First-principles data

- MnFeCo3Ni3 intermetallic [Cccm, #66]: r²SCAN net magnetic moment 1.7 μB/atom
- Ti4WCu3 intermetallic [P4/mmm, #123], -4.5% (100) biaxial strain: r²SCAN net magnetic moment 0.3 μB/atom
- Sr2CoO2ClI [I4mm]: LDA net magnetic moment 0.3 μB/atom
- Cu4Ni2SiGeO10 [Cm, #8], +0.75% uniaxial strain parallel to [001]: HSE net magnetic moment 0.4 μB/atom